Calculated properties

Crystal; Case; Method; Remark; Zn 1s XPS binding energy shift (initial-state approximation) referenced to the mean of all Zn sites in the defect-free film [eV]; Initial-state Zn 1s core-level binding energy shift relative to the same atom in the defect-free structure [eV]
a-InGaZnO₄; "Zn atom (bonded to 4 O; 3.32 Å from the defect) at an O vacancy holding two H (charge +2; as one H on metal and a hydroxyl; the missing O was bonded to 2 In and 1 Zn; nearest metals In at 2.0 Å, In at 2.3 Å, Zn at 2.7 Å, Ga at 3.4 Å and Ga at 3.6 Å)"; DFT (r2SCAN); "not checked against measurements; a learned potential made the glass; the structure isn't a minimum in HSE06; without the cell's charged background, about 0.2 eV higher per unit of positive charge; with the core hole its sign may differ"; 0.40; 0.08